| Crystal | Space group | Case | Method | E_vac − E_VBM [eV] |
|---|---|---|---|---|
| Sr2NiN2(110) surface | I4/mmm, #139 | - | r²SCAN+rVV10 | 3.56 |
| NH4CdCl3-type strontium hafnium selenide(101) surface | - | - | r²SCAN+rVV10 | 5.54 |
| ordered Hg0.5Cd0.5O(01-12) surface | R-3m, #166 | - | r²SCAN+rVV10 | 5.35 |
| CuAu3TeSe(11-20) surface | R3m, #160 | - | r²SCAN+rVV10 | 5.58 |
| Cs2NaBiBr6(110) surface | Fm-3m, #225 | - | DFT (r2SCAN) | 6.50 |
| NiFe2O4 | Imma | (120) surface | r²SCAN+U | 5.54 |
| melilite-type Y2Be2SiO7(100) surface | - | - | DFT (r2SCAN) | 5.99 |
| Ag3F8(11-1) surface | P21/c, #14 | - | DFT (r2SCAN) | 8.74 |
| YAlCO(10-10) surface | P63mc, #186 | - | DFT (r2SCAN) | 3.80 |
| SrFeO(BO3) | Pnma | (100) surface | r²SCAN+U | 6.25 |
| MnGeO4(100) surface | I41md, #109 | - | r²SCAN+U | 7.48 |
| GaTiSbO6(110) surface | P42nm, #102 | - | DFT (r2SCAN) | 7.91 |
| ordered Rb0.25K0.75Si(100) surface | P-43n, #218 | - | DFT (r2SCAN) | 2.63 |
| CuFe2GeC2O4F12(100) surface | C2/c, #15 | - | r²SCAN+U+rVV10 | 8.84 |
| ordered Hg0.5Zn0.5O(01-12) surface | R-3m, #166 | - | DFT (r2SCAN) | 5.34 |
| LiLa4MoRe2O12(112) surface | P-1, #2 | - | DFT (r2SCAN) | 3.61 |
| Ba2Mn2O5(101) surface | C2, #5 | - | DFT (r2SCAN) | 4.08 |
| Ca2CuFeO3S | P4/nmm | (102) surface | DFT (r2SCAN) | 3.23 |
| lanthanum oxyselenide (La2O2Se) | P-3m1, #164 | (01-11) facet | r²SCAN+rVV10 | 4.71 |
| La2TiO5(310) surface | Cmc21, #36 | - | DFT (r2SCAN) | 5.71 |
| cobaltous bromide (CoBr2) | P-3m1, #164 | (0001) facet | r²SCAN+rVV10 | 6.64 |
| Mn2Al2O7(-121) surface | P-1, #2 | - | DFT (r2SCAN) | 6.91 |
| NaInSnO4(010) surface | Pmc21, #26 | - | DFT (r2SCAN) | 6.76 |
| BeBr2 | Pbcm | (100) surface | r²SCAN+rVV10 | 6.88 |
| NaInS2(10-14) surface | R-3m, #166 | - | DFT (r2SCAN) | 5.62 |
| TlCoO2(010) surface | Cmc21, #36 | - | DFT (r2SCAN) | 4.43 |
| ZnMn4O5 | I4/m | (001) surface | r²SCAN+U | 4.30 |
| Cs2BaI4(11-20) surface | R-3, #148 | - | DFT (r2SCAN) | 5.39 |
| ordered In0.5Ga0.5Sb0.5As0.5(11-20) surface | P3m1, #156 | - | r²SCAN+rVV10 | 4.64 |
| calcium dichloride (CaCl2) | Pbcn, #60 | (110) facet | DFT (r2SCAN) | 7.73 |
| CaFeO(AsO4) | P212121, #19 | (010) facet | r²SCAN+U | 7.40 |
| Mo8O21(0001) surface | R-3m, #166 | - | r²SCAN+U | 7.71 |